Calculated properties

compound  space group  system  functional  calculated Kane energy of the transition across the least direct gap [eV]
BaAl4Te7  Pmn2_1, No. 31  gap: HSE06, wavelength: 450, thickness: 500  r2SCAN+rVV10  0.04